Simulation summary

Formula & Space group & Case & experimental value & Method & Result \\
\hline
WMoGe2Si2 & C2/m & -1.5% biaxial strain in the (010) plane & - & PET-OMAD-S (machine-learned potential) & volume 14 Å³ per atom \\
SrAl$_2$ZrO$_6$ & R32, No. 155 & - & - & MACE-MPA-0+D3(BJ) (machine-learned potential) & lowest optical phonon at the zone centre (negative if imaginary) -237.0 cm⁻¹ \\
AlBNP & P3m1, No. 156 & -2% (0001) biaxial strain & - & r²SCAN & volume 11 Å³ per atom \\
YbZrWO$_6$ & P4mm, No. 99 & - & - & PBEsol & density 7.387 g/cm³; lattice constant a 3.885 Å; lattice constant c 8.102 Å; mean distance from the Zr site to its 6 nearest neighbours 2.080 Å \\
Ni$_2$Cu$_5$ & C2/m, No. 12 & -3% (001) biaxial strain & - & PET-OMat-S (machine-learned potential) & energy relative to the unstrained cell 15.78 meV/atom; mean in-plane stress, positive in tension -7.760 GPa \\
zincblende gallium arsenide & F-43m, No. 216 & +1% (110) biaxial strain & - & MACE-MPA-0 (machine-learned potential) & energy relative to the unstrained cell 1.865 meV/atom; mean in-plane stress, positive in tension 1.246 GPa \\
NbMoAl$_6$ & P4/mmm, No. 123 & P = 16 GPa & - & r²SCAN & volume 14 Å³ per atom \\
ordered AlSe$_{0.5}$S$_{0.5}$ & R3m, No. 160 & - & - & PET-OMat-S+D3(BJ) (machine-learned potential) & volume 23 Å³ per atom \\
L12 AuCu$_3$ & Pm-3m, No. 221 & - & C11 190.7 GPa (fcc, single crystal, ordered), C12 135 GPa (L1_2, single crystal, 298 K), C44 66.3 GPa (single crystal); AuCu3 (fcc, Fm-3m): Young's modulus 114.74 GPa (polycrystal) & PBE & density of states within about 0.2 eV of the Fermi level 0.296 states/eV per atom; shear modulus (Hill average) 46.09 GPa; Young's modulus (Hill average) 124.7 GPa; elastic constant C11 177.5 GPa; elastic constant C12 122.5 GPa; elastic constant C44 65.08 GPa \\
IrNiGeSi & Pmn21 & - & - & PBE & density of states within about 0.2 eV of the Fermi level 0.190 states/eV per atom \\
bismuth titanium aluminum oxide Bi2TiAlO6 & No. 123 & external pressure of 3 GPa & - & PBE & volume 12 Å³ per atom \\
In7Sb & P-6m2 & - & - & PBEsol & energy of formation 0.0 eV per atom \\
YNi3 & Pm-3m & - & - & r²SCAN & density of states within about 0.2 eV of the Fermi level 0.755 states/eV per atom; mean Fermi velocity 2.660 10⁵ m/s; spin polarisation near the Fermi level -68.46 %; shear modulus (Hill average) 56.30 GPa; Young's modulus (Hill average) 147.6 GPa; elastic constant C11 184.3 GPa \\
Fe$_3$CoPt$_3$Ni$_5$ & Pmm2, No. 25 & - & - & r²SCAN & volume 12 Å³ per atom \\
GeS (germanium monosulfide) & - & sheet, under an in-plane biaxial strain of -2.4% & - & GLLB-SC & hole mass (harmonic mean over directions) 0.696 m_e \\
SrLaCuO$_4$ & Cmmm, No. 65 & -2.4% (001) biaxial strain & - & r2SCAN+rVV10 & density of states within about 0.4 eV of the Fermi level 0.241 states/eV per atom \\
CsNbO3 & P4mm & - & - & PBE & density 4.904 g/cm³; mean distance to the nearest neighbour 2.130 Å; lattice constant a 3.857 Å; lattice constant c 6.232 Å; shortest distance from Nb to another atom 1.789 Å \\
NbWS$_4$ & P-6m2, No. 187 & -1.6% (0001) biaxial strain & - & GFN1-xTB (tight binding) & density of states within about 0.2 eV of the Fermi level 0.700 states/eV per atom; energy relative to the unstrained cell 4.847 meV/atom; mean in-plane stress, positive in tension -3.194 GPa \\
W$_3$Ag & P2/m, No. 10 & - & - & PET-OMAD-S (machine-learned potential) & shear modulus (Hill average) 72.15 GPa; Young's modulus (Hill average) 197.9 GPa \\
LiAuPbN$_2$ & P-4m2, No. 115 & constrained to the LiAgPbN$_2$ lattice & - & PW91 & density of states within about 0.2 eV of the Fermi level 0.291 states/eV per atom \\
Bi$_2$Al$_2$As$_3$Cl$_3$ & - & sheet & - & optB88-vdW & calculated band gap 1.0 eV \\
PtNiCu$_2$Al$_4$ & Pmmm, No. 47 & - & - & PBEsol & longest distance from Al to its first shell of neighbours 3.078 Å \\
ordered H$_2$Mg$_{0.5}$Cd$_{0.5}$O$_2$ & - & sheet, under an in-plane biaxial strain of +2% & - & PBEsol & electron affinity 1.7 eV \\
B2 YRh & Pm-3m, No. 221 & - & - & PBEsol & density of states within about 0.2 eV of the Fermi level 0.521 states/eV per atom \\
ordered PbS$_{0.25}$Se$_{0.75}$ & I4/mmm, No. 139 & - & - & PET-OMAD-S (machine-learned potential) & energy of formation -0.5 eV per atom \\
ordered K$_{0.8}$Na$_{0.2}$Cl & R-3m, No. 166 & (0001) plane strained biaxially by +2.4%, remaining dimensions unchanged & - & PBE & mean distance to the nearest neighbour 3.155 Å; shortest distance from K to its first shell of neighbours 3.211 Å; longest distance from K to its first shell of neighbours 3.213 Å \\
NbMn$_2$Al & Fm-3m, No. 225 & constrained to the VMn$_2$Al lattice & - & PW91 & net moment 0.5 μB per atom \\
Zr$_4$O$_7$S & Pmm2, No. 25 & - & - & r²SCAN & mean electron mass 0.92 electron masses \\
CoAu$_3$AgCd$_3$ & P4mm, No. 99 & uniaxial strain ∥ [001]: -1.6% & - & PET-OMat-S (machine-learned potential) & volume 18 Å³ per atom \\
SrSnHfZrO$_6$ & R3m, No. 160 & - & - & PBE & calculated smallest direct gap 3.466 eV \\
CsCl-type MgAu & - & (111) plane strained biaxially by +3%, remaining dimensions unchanged & - & PBE & mean distance to the nearest neighbour 2.861 Å; shortest distance from Au to its first shell of neighbours 2.861 Å; longest distance from Au to its first shell of neighbours 2.937 Å \\
Li$_2$FeAlO$_4$ & Pc, No. 7 & - & - & PBE+U & largest spin moment on one atom 4.240 μB \\